Relaxed structures from a DFT study of the etch step NF3(g) → 2 F (each on 1 Ti) + NF (on 1 O), with the surface's Ti-O and Ti-O parted (NF3 breaking its N-F bond) on bare anatase TiO2(001)

They can include metastable forms and reference structures, such as a clean host or a free molecule. Learned potentials proposed many of the starting structures, and made any amorphous part.

A slab (F3NO72Ti36), relaxed in r2SCAN+rVV10 with the first 54 atoms held:
112
Lattice="11.3252 0 0 0 11.3252 0 0 0 25" pbc="T T F"
O 3.769 2.027 6
O 7.544 2.027 6
O 11.319 2.027 6
O 3.769 5.802 6
O 7.544 5.802 6
O 11.319 5.802 6
O 3.769 9.577 6
O 7.544 9.577 6
O 11.319 9.577 6
Ti 3.769 3.681 6.552
Ti 7.544 3.681 6.552
Ti 11.319 3.681 6.552
Ti 3.769 7.456 6.552
Ti 7.544 7.456 6.552
Ti 11.319 7.456 6.552
Ti 3.769 11.231 6.552
Ti 7.544 11.231 6.552
Ti 11.319 11.231 6.552
O 1.882 0.134 6.915
O 5.657 0.134 6.915
O 9.432 0.134 6.915
O 1.882 3.909 6.915
O 5.657 3.909 6.915
O 9.432 3.909 6.915
O 1.882 7.684 6.915
O 5.657 7.684 6.915
O 9.432 7.684 6.915
O 3.769 3.637 8.476
O 7.544 3.637 8.476
O 11.319 3.637 8.476
O 3.769 7.412 8.476
O 7.544 7.412 8.476
O 11.319 7.412 8.476
O 3.769 11.187 8.476
O 7.544 11.187 8.476
O 11.319 11.187 8.476
Ti 1.881 3.761 8.87
Ti 5.657 3.761 8.87
Ti 9.432 3.761 8.87
Ti 1.881 7.536 8.87
Ti 5.657 7.536 8.87
Ti 9.432 7.536 8.87
Ti 1.881 11.311 8.87
Ti 5.657 11.311 8.87
Ti 9.432 11.311 8.87
O 1.881 1.839 9.29
O 5.657 1.839 9.29
O 9.432 1.839 9.29
O 1.881 5.614 9.29
O 5.657 5.614 9.29
O 9.432 5.614 9.29
O 1.881 9.389 9.29
O 5.657 9.389 9.29
O 9.432 9.389 9.29
O 1.885 3.723 10.856
O 5.667 3.725 10.859
O 9.428 3.725 10.859
O 1.882 7.502 10.858
O 5.644 7.503 10.852
O 9.448 7.502 10.853
O 1.885 11.28 10.857
O 5.665 11.277 10.859
O 9.43 11.277 10.858
Ti 1.888 1.875 11.278
Ti 5.672 1.877 11.279
Ti 9.428 1.876 11.278
Ti 1.883 5.65 11.273
Ti 5.659 5.651 11.274
Ti 9.431 5.651 11.275
Ti 1.882 9.426 11.274
Ti 5.653 9.423 11.272
Ti 9.436 9.423 11.273
O 3.781 1.75 11.677
O 7.549 1.75 11.679
O 11.32 1.751 11.675
O 3.767 5.512 11.664
O 7.545 5.547 11.656
O 11.324 5.513 11.664
O 3.766 9.301 11.667
O 7.545 9.278 11.66
O 11.322 9.303 11.668
O 1.888 2.019 13.234
O 9.426 2.011 13.245
O 1.883 5.801 13.23
O 5.648 5.823 13.219
O 9.441 5.814 13.222
O 1.881 9.583 13.231
O 5.654 9.551 13.225
O 9.433 9.563 13.228
O 5.674 2.016 13.252
Ti 7.549 1.749 13.62
Ti -0.001 1.798 13.594
Ti 3.778 1.793 13.595
Ti 3.77 5.568 13.587
Ti 7.543 5.613 13.588
Ti 11.321 5.568 13.585
Ti 3.767 9.343 13.592
Ti 7.543 9.329 13.577
Ti 11.321 9.346 13.593
O 7.526 0.069 14.092
O 3.777 3.915 14.144
O 11.32 3.915 14.143
O 7.534 3.977 14.143
O 0.001 7.696 14.147
O 3.759 7.694 14.15
O 3.778 0.141 14.152
O 11.315 0.149 14.161
O 7.546 7.683 14.169
N 8.246 2.033 16.011
F 9.33 2.84 16.215
F 8.598 0.894 16.683
F 7.293 2.58 16.831

A slab (F3NO72Ti36), relaxed in r2SCAN+rVV10 with the first 54 atoms held:
112
Lattice="11.3252 0 0 0 11.3252 0 0 0 25" pbc="T T F"
O 3.769 2.027 6
O 7.544 2.027 6
O 11.319 2.027 6
O 3.769 5.802 6
O 7.544 5.802 6
O 11.319 5.802 6
O 3.769 9.577 6
O 7.544 9.577 6
O 11.319 9.577 6
Ti 3.769 3.681 6.552
Ti 7.544 3.681 6.552
Ti 11.319 3.681 6.552
Ti 3.769 7.456 6.552
Ti 7.544 7.456 6.552
Ti 11.319 7.456 6.552
Ti 3.769 11.231 6.552
Ti 7.544 11.231 6.552
Ti 11.319 11.231 6.552
O 1.882 0.134 6.915
O 5.657 0.134 6.915
O 9.432 0.134 6.915
O 1.882 3.909 6.915
O 5.657 3.909 6.915
O 9.432 3.909 6.915
O 1.882 7.684 6.915
O 5.657 7.684 6.915
O 9.432 7.684 6.915
O 3.769 3.637 8.476
O 7.544 3.637 8.476
O 11.319 3.637 8.476
O 3.769 7.412 8.476
O 7.544 7.412 8.476
O 11.319 7.412 8.476
O 3.769 11.187 8.476
O 7.544 11.187 8.476
O 11.319 11.187 8.476
Ti 1.881 3.761 8.87
Ti 5.657 3.761 8.87
Ti 9.432 3.761 8.87
Ti 1.881 7.536 8.87
Ti 5.657 7.536 8.87
Ti 9.432 7.536 8.87
Ti 1.881 11.311 8.87
Ti 5.657 11.311 8.87
Ti 9.432 11.311 8.87
O 1.881 1.839 9.29
O 5.657 1.839 9.29
O 9.432 1.839 9.29
O 1.881 5.614 9.29
O 5.657 5.614 9.29
O 9.432 5.614 9.29
O 1.881 9.389 9.29
O 5.657 9.389 9.29
O 9.432 9.389 9.29
O 1.881 3.725 10.859
O 5.662 3.723 10.856
O 9.443 3.725 10.859
O 1.902 7.503 10.853
O 5.662 7.501 10.857
O 9.422 7.503 10.853
O 1.883 11.278 10.858
O 5.663 11.279 10.857
O 9.442 11.278 10.858
Ti 1.879 1.875 11.278
Ti 5.663 1.876 11.279
Ti 9.446 1.878 11.279
Ti 5.661 5.65 11.274
Ti 1.886 5.651 11.273
Ti 9.435 5.653 11.273
Ti 1.889 9.423 11.273
Ti 5.661 9.427 11.274
Ti 9.432 9.424 11.273
O 3.771 1.751 11.675
O 7.555 1.751 11.677
O 11.324 1.752 11.679
O 3.777 5.511 11.665
O 7.545 5.512 11.665
O 11.324 5.551 11.651
O -0.001 9.281 11.66
O 3.777 9.3 11.666
O 7.547 9.301 11.666
O 1.878 2.009 13.245
O 5.662 2.021 13.235
O 1.894 5.816 13.22
O 5.661 5.794 13.232
O 9.427 5.82 13.219
O 1.889 9.558 13.226
O 5.661 9.576 13.23
O 9.434 9.558 13.225
O 9.448 2.01 13.253
Ti -0.001 1.757 13.616
Ti 3.772 1.79 13.595
Ti 7.552 1.792 13.596
Ti 3.773 5.565 13.587
Ti 7.549 5.565 13.587
Ti 11.323 5.609 13.58
Ti 3.776 9.34 13.591
Ti 7.547 9.341 13.591
Ti 11.323 9.333 13.578
O 3.774 0.137 14.149
O 11.322 0.077 14.1
O 3.763 3.912 14.148
O 7.558 3.912 14.146
O 11.318 3.966 14.115
O 3.781 7.689 14.146
O 7.541 7.691 14.146
O 7.551 0.14 14.153
O 11.324 7.687 14.165
N 0.459 1.96 16.12
F 1.756 1.572 16.363
F 0.36 3.122 16.826
F 11.062 1.087 16.889

A slab (F3NO72Ti36), relaxed in r2SCAN+rVV10 with the first 54 atoms held:
112
Lattice="11.3252 0 0 0 11.3252 0 0 0 25" pbc="T T F"
O 3.769 2.027 6
O 7.544 2.027 6
O 11.319 2.027 6
O 3.769 5.802 6
O 7.544 5.802 6
O 11.319 5.802 6
O 3.769 9.577 6
O 7.544 9.577 6
O 11.319 9.577 6
Ti 3.769 3.681 6.552
Ti 7.544 3.681 6.552
Ti 11.319 3.681 6.552
Ti 3.769 7.456 6.552
Ti 7.544 7.456 6.552
Ti 11.319 7.456 6.552
Ti 3.769 11.231 6.552
Ti 7.544 11.231 6.552
Ti 11.319 11.231 6.552
O 1.882 0.134 6.915
O 5.657 0.134 6.915
O 9.432 0.134 6.915
O 1.882 3.909 6.915
O 5.657 3.909 6.915
O 9.432 3.909 6.915
O 1.882 7.684 6.915
O 5.657 7.684 6.915
O 9.432 7.684 6.915
O 3.769 3.637 8.476
O 7.544 3.637 8.476
O 11.319 3.637 8.476
O 3.769 7.412 8.476
O 7.544 7.412 8.476
O 11.319 7.412 8.476
O 3.769 11.187 8.476
O 7.544 11.187 8.476
O 11.319 11.187 8.476
Ti 1.881 3.761 8.87
Ti 5.657 3.761 8.87
Ti 9.432 3.761 8.87
Ti 1.881 7.536 8.87
Ti 5.657 7.536 8.87
Ti 9.432 7.536 8.87
Ti 1.881 11.311 8.87
Ti 5.657 11.311 8.87
Ti 9.432 11.311 8.87
O 1.881 1.839 9.29
O 5.657 1.839 9.29
O 9.432 1.839 9.29
O 1.881 5.614 9.29
O 5.657 5.614 9.29
O 9.432 5.614 9.29
O 1.881 9.389 9.29
O 5.657 9.389 9.29
O 9.432 9.389 9.29
O 1.878 3.723 10.858
O 5.667 3.723 10.858
O 9.434 3.724 10.86
O 1.894 7.503 10.854
O 5.65 7.503 10.854
O 9.435 7.503 10.852
O 1.882 11.279 10.858
O 5.662 11.279 10.858
O 9.435 11.278 10.858
Ti 1.88 1.875 11.28
Ti 5.664 1.876 11.28
Ti 9.434 1.878 11.281
Ti 1.885 5.651 11.273
Ti 5.659 5.651 11.273
Ti 9.434 5.653 11.275
Ti 1.887 9.424 11.272
Ti 5.657 9.425 11.273
Ti 9.435 9.424 11.272
O 7.55 1.747 11.685
O 11.318 1.748 11.685
O 3.772 1.753 11.678
O -0.001 5.533 11.657
O 3.772 5.507 11.662
O 7.545 5.534 11.656
O 3.772 9.302 11.665
O 7.546 9.289 11.662
O 11.323 9.29 11.662
O 1.878 2.017 13.245
O 5.666 2.016 13.246
O 1.891 5.815 13.222
O 5.652 5.816 13.221
O 9.435 5.818 13.219
O 1.886 9.564 13.226
O 5.657 9.564 13.226
O 9.434 9.559 13.226
O 9.434 2.014 13.252
Ti 3.772 1.794 13.597
Ti 7.547 1.766 13.611
Ti 11.322 1.767 13.61
Ti -0.001 5.596 13.584
Ti 3.772 5.567 13.584
Ti 7.544 5.597 13.584
Ti 3.772 9.342 13.592
Ti 7.545 9.337 13.583
Ti 11.324 9.337 13.583
O 0.008 0.099 14.117
O 7.535 0.097 14.116
O 3.772 3.915 14.145
O 0.005 3.953 14.138
O 7.538 3.955 14.138
O 3.772 0.141 14.153
O 0 7.689 14.16
O 3.771 7.693 14.15
O 7.543 7.688 14.161
F 8.352 1.994 16.068
F 10.508 1.998 16.078
N 9.428 2.89 16.219
F 9.421 3.086 17.564
